Simulation summary

AlLi₂O₄Sc in No. 121 / WC / theoretical lowest direct bandgap 5.040 eV
Zr3S2Se4 in P-3m1, -1% biaxial strain in the (0001) plane / rVV10 / E(ε) − E(0) 2.226 meV atom⁻¹ / mean in-plane stress (negative in compression) -1.393 GPa
AgLaPbSeTe₂ in No. 63 / WC (remark: doubtful: it includes the strain energy of another functional's geometry) / formation energy from the elements -0.86 eV/atom
Ni₂VZn in No. 123 / r2SCAN / density of states within about 0.2 eV of the Fermi energy 0.611 states/eV per atom / mean Fermi velocity ⟨vF⟩ 3.902 10⁵ m/s / ħω_p (directional average) 5.172 eV / in-plane Drude plasma frequency 5.030 eV / c-axis Drude plasma frequency 5.446 eV / directionally averaged resistivity–mean free path product 8.986 10⁻¹⁶ Ω m²
Ba4Ge3O10 in I4/mmm / HSE06 / cell length a 3.933 angstrom / unit-cell parameter c 28.70 angstrom / density 6.937 g cm⁻³ / mean NN distance 2.118 angstrom / minimum first-shell coordination distance d_min of O 1.864 angstrom / d_max from O to its first coordination shell 1.966 angstrom
wurtzite GaN in No. 186, (10-10) biaxial strain, ε = +3% / GFN1-xTB (tight binding) / E(ε) − E(0) 13.76 meV atom⁻¹ / mean in-plane stress (negative in compression) 5.423 GPa
Ge₃Pb in No. 122 / LDA / volume per atom 25.3 A^3/atom
NiCoS2 in R-3m / r2SCAN / density of states within about 0.2 eV of the Fermi energy 0.621 states/eV per atom / mean Fermi velocity ⟨vF⟩ 2.264 10⁵ m/s / spin polarisation in the vicinity of the Fermi level -63.57 % / max. atomic spin moment ms 0.788 μ_B
CsVS2 in C2/c / PBEsol / compression modulus 20 GPa
beta-cristobalite AlPO4 in F-43m / r2SCAN / formation energy from the elements -2.91 eV/atom; vs measured: AlPO4 (phase not stated): formation enthalpy = -1733.8 kJ/mol (single crystal, 298 K)
CdPbSe₂ in No. 26 / PBEsol / total (electronic + ionic) dielectric constant 13.4
MgPdRhZn in No. 216 / LDA / volume per atom 13.6 A^3/atom
Pd₅Ta in No. 65, +2.4% (010) biaxial strain, out-of-plane dimension fixed / r2SCAN+D3(BJ)+SOC / theoretical bandgap energy 0.00 eV
Al₂Ir in No. 47 / optB86b-vdW / density of states within about 0.2 eV of the Fermi energy 0.323 states/eV per atom
RuSiY in No. 129 / BEEF-vdW / volume per atom 19.3 A^3/atom
AgScSi in No. 187 / HSE06 / volume per atom 17.5 A^3/atom